Computed values

AsCa2KRbSb [P4mm, tetragonal] / DFT-PBEsol (remark: doubtful) / direction-averaged hole mass m_h (harmonic mean) 1.235 mₑ
Cd2Pb4Se5Te [P-3m1, trigonal] / BEEF-vdW / direction-averaged hole mass m_h (harmonic mean) 0.268 mₑ
O2S4SrTa2 [C2, monoclinic] / r²SCAN+D3(BJ) / direction-averaged hole mass m_h (harmonic mean) 1.015 mₑ
KAgCu2Br4 [I222] / DFT-PBEsol / direction-averaged hole mass m_h (harmonic mean) 1.138 mₑ / polycrystalline shear modulus in the Voigt-Reuss-Hill approximation 5.16 GPa / E_Hill 13.69 GPa / Voigt-Reuss-Hill Poisson ratio ν_VRH 0.326 / aggregate compressional wave velocity V_P 2.108 km/s